Calculated properties

According to r2SCAN meta-GGA, Y4MgZn2Ga [R-3m] has a real relative permittivity (n² − k²) at 633 nm of 5.8 and an imaginary part of the dielectric function at 633 nm of 20.
At the r2SCAN meta-GGA level, Sm3Cu4Ge4 [Immm] shows a real relative permittivity (n² − k²) at 633 nm of 5.3 and an imaginary part of the dielectric function at 633 nm of 17.
At the r2SCAN meta-GGA level, La2AuGa [P21/m] shows a real relative permittivity (n² − k²) at 633 nm of -3.5 and an imaginary part of the dielectric function at 633 nm of 18.
At the r2SCAN meta-GGA level, CaNi2Zn2 [I4/mmm] shows a real relative permittivity (n² − k²) at 633 nm of -9.4 and an imaginary part of the dielectric function at 633 nm of 14.
At the r2SCAN meta-GGA level, Ba2Zn3Ge [Fmmm] shows a real relative permittivity (n² − k²) at 633 nm of -5.0 and an imaginary part of the dielectric function at 633 nm of 11.
According to r2SCAN meta-GGA, Sr5Zn5Ga2 [C2/m] has a real relative permittivity (n² − k²) at 633 nm of -7.7 and an imaginary part of the dielectric function at 633 nm of 9.5.
According to r2SCAN meta-GGA, EuGa4 [I4/mmm] has a real relative permittivity (n² − k²) at 633 nm of 3.1 and an imaginary part of the dielectric function at 633 nm of 27.
According to r2SCAN meta-GGA, IrSnAs [P21/c] has a real relative permittivity (n² − k²) at 633 nm of 5.8 and an imaginary part of the dielectric function at 633 nm of 9.8.
According to r2SCAN meta-GGA, ScAg2Au [I-4m2] has a real relative permittivity (n² − k²) at 633 nm of -2.6 and an imaginary part of the dielectric function at 633 nm of 11.
According to r2SCAN meta-GGA, TiVCo2 [P4/mmm] has a real relative permittivity (n² − k²) at 633 nm of 19 and an imaginary part of the dielectric function at 633 nm of 21.
According to r2SCAN meta-GGA, MgTiRhPt [F-43m] has a real relative permittivity (n² − k²) at 633 nm of 4.3 and an imaginary part of the dielectric function at 633 nm of 16.
At the r2SCAN meta-GGA level, MgZrPd2Cu2Al2 [P-4m2] shows a real relative permittivity (n² − k²) at 633 nm of -3.4 and an imaginary part of the dielectric function at 633 nm of 15.
At the r2SCAN+rVV10 level, Ba2SiS [Cmcm] shows a real relative permittivity (n² − k²) at 633 nm of 6.2 and an imaginary part of the dielectric function at 633 nm of 4.4.
According to r2SCAN meta-GGA, Ca2Mg6Ge3 [P-62m] has a real relative permittivity (n² − k²) at 633 nm of 11 and an imaginary part of the dielectric function at 633 nm of 18.
According to r2SCAN meta-GGA, HfRuIr2 [P4/mmm] has a real relative permittivity (n² − k²) at 633 nm of -6.6 and an imaginary part of the dielectric function at 633 nm of 23.
At the r2SCAN meta-GGA level, Y4Sn2N [I4/mmm] shows a real relative permittivity (n² − k²) at 633 nm of 6.6 and an imaginary part of the dielectric function at 633 nm of 17.